First-principles data

Q: What does LAK on r²SCAN geometries give for an O atom (bonded to 1 In, 1 Ga and 1 Zn at 1.88 to 2.01 Å) in a-InGaZnO4 at a low density of 5.24 g/cm³ (melt-quench model no. 2, without defects) (remark: such values missed their lab check; a learned potential made the glass)?
A: The quadrupole coupling C_Q of ¹⁷O is -4.12 MHz.

Task: estimate the r2SCAN result for an O atom (bonded to 3 In and 1 Zn; 3.25 Å from the defect) at interstitial H (charge -1; as H on metal; nearest metals Zn at 1.7 Å, In at 1.9 Å, Zn at 2.7 Å, Ga at 2.9 Å and Zn at 3.4 Å) in In-Ga-Zn oxide (amorphous, 1:1:2 metal atomic ratio) (remark: such values missed their lab check; a learned potential made the glass; usually not the lowest form at this charge; includes a lasting rearrangement of the glass).
Answer: quadrupole coupling C_Q of ¹⁷O -1.10 MHz and field-gradient asymmetry η 0.69

Task: estimate the HSE06 on r²SCAN geometries result for an O atom (bonded to 3 In and 1 Ga at 1.92 to 2.42 Å) (the lower in coupling of 2 such) in amorphous In-Ga oxide (In:Ga = 3:1) (defect-free, quenched sample 3) (remark: such values missed their lab check; a learned potential made the glass).
Answer: quadrupole coupling C_Q of ¹⁷O -2.58 MHz

Task: estimate the LAK on r²SCAN geometries result for an O atom (bonded to 3 In; 2.96 Å from the defect) at an O vacancy holding two H (charge 0; as two H on metals; the missing O was bonded to 3 In and 1 Zn; nearest metals In at 2.1 Å, In at 2.1 Å, In at 2.1 Å, In at 3.3 Å and In at 3.8 Å) in In-Ga-Zn oxide (amorphous, 4:1:1 metal atomic ratio) (remark: such values missed their lab check; a learned potential made the glass; includes a lasting rearrangement of the glass).
Answer: quadrupole coupling C_Q of ¹⁷O 3.98 MHz

Q: What does LAK on r²SCAN geometries give for an O atom (bonded to 3 In and 1 Zn; 2.47 Å from the defect) at interstitial H (charge -1; as a hydroxyl; nearest metals Zn at 2.4 Å, In at 2.5 Å, Zn at 2.6 Å, In at 2.6 Å and Zn at 2.8 Å) in amorphous In-Zn oxide (In:Zn = 1:3) (remark: such values missed their lab check; a learned potential made the glass; metals trap two of the electrons, and in HSE06 such forms are almost never as stable as charge +1; includes a lasting rearrangement of the glass)?
A: The quadrupole coupling C_Q of ¹⁷O is 1.10 MHz.

Q: What does LAK on r²SCAN geometries give for an O atom (bonded to 2 Ga and 1 Zn; 2.83 Å from the defect) at interstitial H (charge -1; as a hydroxyl; nearest metals Ga at 2.4 Å, Zn at 2.5 Å, In at 3.1 Å, Ga at 3.4 Å and Zn at 3.7 Å) in In-Ga-Zn oxide (amorphous, 1:3:2 metal atomic ratio) (remark: such values missed their lab check; a learned potential made the glass; it may ionize in a larger cell; metals trap two of the electrons, and in HSE06 such forms are almost never as stable as charge +1)?
A: The quadrupole coupling C_Q of ¹⁷O is 4.61 MHz.

Q: What does HSE06 on r²SCAN geometries give for an O atom (bonded to 2 In and 1 Ga; 3.01 Å from the defect) at an O vacancy (charge +2; the missing O was bonded to 3 In; nearest metals In at 2.1 Å, In at 2.2 Å, In at 2.6 Å, In at 2.7 Å and Zn at 3.6 Å) in In-Ga-Zn oxide (amorphous, 3:1:2 metal atomic ratio) (remark: such values missed their lab check; a learned potential made the glass; the sign means little, as η is near 1)?
A: The quadrupole coupling C_Q of ¹⁷O is 5.88 MHz.

Task: estimate the r2SCAN result for an O atom (bonded to 3 In and 1 Zn at 1.95 to 2.29 Å) in amorphous In-Ga-Zn oxide (In:Ga:Zn = 5:1:3) (defect-free, quenched sample 4) (remark: such values missed their lab check; a learned potential made the glass).
Answer: quadrupole coupling C_Q of ¹⁷O 1.32 MHz and field-gradient asymmetry η 0.36

Q: What does HSE06 on r²SCAN geometries give for an O atom (bonded to 1 In, 1 Ga and 1 Zn at 1.83 to 2.22 Å) in amorphous In-Ga-Zn oxide (In:Ga:Zn = 3:2:1) (defect-free, quenched sample 1) (remark: such values missed their lab check; a learned potential made the glass)?
A: The quadrupole coupling C_Q of ¹⁷O is 5.83 MHz.

Task: estimate the r2SCAN result for an O atom (bonded to 2 In and 2 Ga at 1.83 to 2.58 Å) in a-In-Ga-O (cation ratio In:Ga = 1:1) (melt-quench model no. 2, without defects) (remark: such values missed their lab check; a learned potential made the glass).
Answer: quadrupole coupling C_Q of ¹⁷O 3.82 MHz and field-gradient asymmetry η 0.28

Task: estimate the r2SCAN result for an O atom (bonded to 3 Ga; 2.39 Å from the defect) at an O vacancy holding one H (charge -1; as H on metal; the missing O was bonded to 3 Ga; nearest metals Ga at 1.1 Å, Ga at 1.6 Å, Ga at 2.5 Å, Ga at 3.1 Å and Ga at 3.4 Å) in amorphous Ga2O3 (remark: such values missed their lab check; a learned potential made the glass; metals trap two of the electrons, and in HSE06 such forms are almost never as stable as charge +1).
Answer: quadrupole coupling C_Q of ¹⁷O 6.63 MHz and field-gradient asymmetry η 0.22

Task: estimate the HSE06 on r²SCAN geometries result for an O atom (bonded to 1 In, 1 Ga and 1 Zn; 3.28 Å from the defect) at an O vacancy (charge 0; the missing O was bonded to 2 In and 2 Zn; nearest metals In at 1.6 Å, Zn at 1.8 Å, Zn at 2.1 Å, In at 2.3 Å and Ga at 3.7 Å) in In-Ga-Zn oxide (amorphous, 5:1:6 metal atomic ratio) (remark: such values missed their lab check; a learned potential made the glass).
Answer: quadrupole coupling C_Q of ¹⁷O 6.39 MHz

Q: What does LAK on r²SCAN geometries give for an O atom (bonded to 2 In and 1 Ga; 3.94 Å from the defect) at interstitial H (charge +1; as a hydroxyl; nearest metals Zn at 2.5 Å, In at 2.6 Å, In at 2.7 Å, In at 2.9 Å and In at 3.2 Å) in In-Ga-Zn oxide (amorphous, 2:1:1 metal atomic ratio) (remark: such values missed their lab check; a learned potential made the glass)?
A: The quadrupole coupling C_Q of ¹⁷O is 4.21 MHz.

Task: estimate the r²SCAN with semicore states result for an O atom (bonded to 1 In and 3 Zn at 1.93 to 2.13 Å) in In-Ga-Zn oxide (amorphous, 1:1:4 metal atomic ratio) (melt-quench model no. 2, without defects) (remark: such values missed their lab check; a learned potential made the glass).
Answer: quadrupole coupling C_Q of ¹⁷O 2.56 MHz

Q: What does r2SCAN give for an O atom (bonded to 1 In and 2 Ga; 2.49 Å from the defect) at an O vacancy holding two H (charge 0; as two H on metals; the missing O was bonded to 3 In and 1 Ga; nearest metals Ga at 1.9 Å, In at 2.2 Å, In at 2.3 Å, In at 2.5 Å and In at 3.4 Å) in a-In-Ga-O (cation ratio In:Ga = 2:1) (remark: such values missed their lab check; a learned potential made the glass; the sign means little, as η is near 1)?
A: The quadrupole coupling C_Q of ¹⁷O is 3.77 MHz and the field-gradient asymmetry η is 0.98.

Q: What does r2SCAN give for an O atom (bonded to 2 Ga and 1 Zn at 1.82 to 1.98 Å) in In-Ga-Zn oxide (amorphous, 2:2:1 metal atomic ratio) (melt-quench model no. 4, without defects) (remark: such values missed their lab check; a learned potential made the glass)?
A: The quadrupole coupling C_Q of ¹⁷O is 5.15 MHz and the field-gradient asymmetry η is 0.68.

Task: estimate the r2SCAN result for an O atom (bonded to 2 Ga and 1 Zn; 3.64 Å from the defect) at an O vacancy (charge 0; the missing O was bonded to 2 Ga and 1 Zn; nearest metals Ga at 1.6 Å, Ga at 1.8 Å, Zn at 2.5 Å, Ga at 3.0 Å and Ga at 3.3 Å) in a-Ga-Zn-O (cation ratio Ga:Zn = 5:1) (remark: such values missed their lab check; a learned potential made the glass).
Answer: quadrupole coupling C_Q of ¹⁷O 5.47 MHz and field-gradient asymmetry η 0.35

Q: What does LAK on r²SCAN geometries give for an O atom (bonded to 3 In and 1 Zn; 3.20 Å from the defect) at interstitial H (charge +1; as a hydroxyl; nearest metals In at 2.6 Å, In at 2.7 Å, Zn at 2.7 Å, Zn at 2.8 Å and Zn at 3.0 Å) in In-Ga-Zn oxide (amorphous, 2:1:2 metal atomic ratio) (remark: such values missed their lab check; a learned potential made the glass)?
A: The quadrupole coupling C_Q of ¹⁷O is 2.99 MHz.

Task: estimate the r²SCAN with semicore states result for an O atom (bonded to 1 In, 1 Ga and 1 Zn at 1.83 to 2.14 Å) in amorphous In-Ga-Zn oxide (In:Ga:Zn = 1:2:1) (defect-free, quenched sample 3) (remark: such values missed their lab check; a learned potential made the glass).
Answer: quadrupole coupling C_Q of ¹⁷O 4.79 MHz

Q: What does HSE06 on r²SCAN geometries give for an O atom (bonded to 3 In; 3.40 Å from the defect) at interstitial H (charge -1; as H on metal; nearest metals In at 1.9 Å, In at 2.0 Å, In at 2.7 Å, In at 2.9 Å and In at 3.4 Å) in a-In-Zn-O (cation ratio In:Zn = 5:1) (remark: such values missed their lab check; a learned potential made the glass; usually not the lowest form at this charge; includes a lasting rearrangement of the glass)?
A: The quadrupole coupling C_Q of ¹⁷O is 5.78 MHz.

Q: What does r2SCAN give for an O atom (bonded to 2 In and 2 Zn; 3.62 Å from the defect) at an O vacancy (charge 0; the missing O was bonded to 1 In and 3 Zn; nearest metals In at 1.3 Å, Zn at 1.7 Å, Zn at 2.4 Å, Zn at 2.6 Å and Zn at 3.5 Å) in a-In-Zn-O (cation ratio In:Zn = 1:2) (remark: such values missed their lab check; a learned potential made the glass)?
A: The quadrupole coupling C_Q of ¹⁷O is -2.22 MHz and the field-gradient asymmetry η is 0.16.

Task: estimate the r2SCAN result for an O atom (bonded to 2 In and 2 Zn; 2.83 Å from the defect) at interstitial H (charge +1; as a hydroxyl; nearest metals Zn at 2.4 Å, Zn at 2.5 Å, Zn at 2.6 Å, Zn at 2.6 Å and Zn at 2.7 Å) in a-In-Zn-O (cation ratio In:Zn = 1:5) (remark: such values missed their lab check; a learned potential made the glass; includes a lasting rearrangement of the glass).
Answer: quadrupole coupling C_Q of ¹⁷O 3.75 MHz and field-gradient asymmetry η 0.19

Task: estimate the HSE06 on r²SCAN geometries result for an O atom (bonded to 1 In, 1 Ga and 1 Zn at 1.81 to 2.10 Å) in In-Ga-Zn oxide (amorphous, 4:2:3 metal atomic ratio) (melt-quench model no. 1, without defects) (remark: such values missed their lab check; a learned potential made the glass).
Answer: quadrupole coupling C_Q of ¹⁷O 6.87 MHz

Q: What does LAK on r²SCAN geometries give for an O atom (of a hydroxyl; neighbours Zn at 1.98 Å (which has 4 O), Zn at 2.04 Å (4 O); H at 0.968 Å; 0.97 Å from the defect) at an O vacancy holding two H (charge +2; as one H on metal and a hydroxyl; the missing O was bonded to 2 Ga and 1 Zn; nearest metals Ga at 1.4 Å, Zn at 1.9 Å, Ga at 2.3 Å, Zn at 3.6 Å and Zn at 3.6 Å) in a-Ga-Zn-O (cation ratio Ga:Zn = 1:5) (remark: such values missed their lab check; a learned potential made the glass; includes a lasting rearrangement of the glass)?
A: The quadrupole coupling C_Q of ¹⁷O is -6.44 MHz and the field-gradient asymmetry η is 0.34.

Q: What does LAK on r²SCAN geometries give for an O atom (bonded to 3 Zn; 2.55 Å from the defect) at an O vacancy (charge 0; the missing O was bonded to 1 Ga and 3 Zn; nearest metals Zn at 1.5 Å, Ga at 1.7 Å, Zn at 2.0 Å, Zn at 3.1 Å and Zn at 3.2 Å) in a-Ga-Zn-O (cation ratio Ga:Zn = 1:2) (remark: such values missed their lab check; a learned potential made the glass)?
A: The quadrupole coupling C_Q of ¹⁷O is 4.67 MHz.

Q: What does r2SCAN give for an O atom (bonded to 2 Ga and 1 Zn; 2.46 Å from the defect) at an O vacancy holding two H (charge 0; as two H on metals; the missing O was bonded to 3 Ga; nearest metals Ga at 1.6 Å, Ga at 2.2 Å, Ga at 3.1 Å, Zn at 3.2 Å and Ga at 3.3 Å) in a-Ga-Zn-O (cation ratio Ga:Zn = 2:1) (remark: such values missed their lab check; a learned potential made the glass)?
A: The quadrupole coupling C_Q of ¹⁷O is -5.44 MHz and the field-gradient asymmetry η is 0.61.

Task: estimate the HSE06 on r²SCAN geometries result for an O atom (bonded to 2 In and 1 Ga; 2.96 Å from the defect) at an O vacancy holding one H (charge -1; as H on metal; the missing O was bonded to 2 In and 1 Ga; nearest metals Ga at 2.0 Å, In at 2.7 Å, In at 3.0 Å, In at 3.1 Å and In at 3.4 Å) in amorphous In-Ga-Zn oxide (In:Ga:Zn = 10:1:1) (remark: such values missed their lab check; a learned potential made the glass; it may ionize in a larger cell; metals trap two of the electrons, and in HSE06 such forms are almost never as stable as charge +1; includes a lasting rearrangement of the glass).
Answer: quadrupole coupling C_Q of ¹⁷O 5.33 MHz

Task: estimate the HSE06 on r²SCAN geometries result for an O atom (bonded to 1 Ga and 3 Zn; 3.58 Å from the defect) at an O vacancy holding two H (charge +2; as one H on metal and a hydroxyl; the missing O was bonded to 1 In, 1 Ga and 2 Zn; nearest metals Ga at 1.9 Å, Zn at 2.0 Å, Zn at 2.2 Å, In at 3.1 Å and Ga at 3.5 Å) in In-Ga-Zn oxide (amorphous, 1:3:6 metal atomic ratio) (remark: such values missed their lab check; a learned potential made the glass; the sign means little, as η is near 1).
Answer: quadrupole coupling C_Q of ¹⁷O 3.44 MHz

Task: estimate the LAK on r²SCAN geometries result for an O atom (bonded to 3 In and 1 Zn; 3.29 Å from the defect) at interstitial H (charge -1; as a hydroxyl; nearest metals Zn at 2.5 Å, Zn at 2.6 Å, Zn at 2.7 Å, In at 2.8 Å and Zn at 3.0 Å) in amorphous In-Zn oxide (In:Zn = 1:1) (remark: such values missed their lab check; a learned potential made the glass; it may ionize in a larger cell; metals trap two of the electrons, and in HSE06 such forms are almost never as stable as charge +1; includes a lasting rearrangement of the glass).
Answer: quadrupole coupling C_Q of ¹⁷O -1.03 MHz

Task: estimate the LAK on r²SCAN geometries result for an O atom (bonded to 2 In and 1 Zn at 1.94 to 2.18 Å) in In-Ga-Zn oxide (amorphous, 3:1:1 metal atomic ratio) (melt-quench model no. 2, without defects) (remark: such values missed their lab check; a learned potential made the glass).
Answer: quadrupole coupling C_Q of ¹⁷O 4.35 MHz

Task: estimate the r2SCAN result for an O atom (bonded to 2 In and 2 Zn; 3.06 Å from the defect) at interstitial H (charge -1; as a hydroxyl; nearest metals Zn at 2.4 Å, Zn at 2.5 Å, In at 2.6 Å, In at 2.6 Å and In at 2.7 Å) in In-Ga-Zn oxide (amorphous, 2:1:3 metal atomic ratio) (remark: such values missed their lab check; a learned potential made the glass; metals trap two of the electrons, and in HSE06 such forms are almost never as stable as charge +1; includes a lasting rearrangement of the glass).
Answer: quadrupole coupling C_Q of ¹⁷O -0.78 MHz and field-gradient asymmetry η 0.60